With r²SCAN, we obtain for TiLi2K2O4 (P21/c) an energy of formation of -2.43 eV/atom.
With r2SCAN+U, we obtain for V15Mg7LiAsO32 (P1) an energy of formation of -2.60 eV/atom.
Calculations on AlIn4Nb2 (P4/mbm) with r²SCAN yield an energy of formation of -0.17 eV/atom.
With r²SCAN, we obtain for Zn2SiS4 (I-42m) an energy of formation of -0.88 eV/atom.
With GGA-PBEsol, we obtain for Hf10InGa3C6Sb (P3m1) an energy of formation of -0.81 eV/atom.
Calculations on TiSc3O6 (Ia-3) with r2SCAN+U yield an energy of formation of -3.76 eV/atom.
With r2SCAN+rVV10, we obtain for Sc5Te4Se4 (P2/m) an energy of formation of -1.55 eV/atom.
Calculations on NaB3As (P-3m1) with r²SCAN yield an energy of formation of -0.18 eV/atom.
Calculations on Al15Hg2Ag15O32 (C2/m) with r²SCAN yield an energy of formation of -2.03 eV/atom.
Calculations on Al3Y2La3O12 (Ia-3d) with GGA-PBEsol yield an energy of formation of -3.40 eV/atom.
With r²SCAN, we obtain for CoBi3 (P21/c) an energy of formation of 0.15 eV/atom.
With r2SCANh, we obtain for Mg12CuBS14 (P1) an energy of formation of -1.45 eV/atom.